| Crystal | Space group | Functional | Result |
|---|---|---|---|
| LaCuAu4In2 | R-3m | r²SCAN | La-5d N(EF) per eV per La atom 0.61; La-4f N(EF) per eV per La atom 0.084; Cu-3d N(EF) per eV per Cu atom 0.095; Au-5d N(EF) per eV per Au atom 0.077; In-5s N(EF) per eV per In atom 0.087; In-5p N(EF) per eV per In atom 0.48 |
| TlVCl2F | P4/mmm | r2SCAN+U | principal component of the electric field gradient at the chlorine site 7.72 ×10²¹ V/m²; η of the EFG at Cl 0.32; Cl quadrupolar coupling constant CQ (absolute value) 15.2 MHz; highest pure quadrupole resonance frequency of chlorine 7.76 MHz; principal component of the electric field gradient at the fluorine site 9.16 ×10²¹ V/m²; η of the EFG at F 0.00 |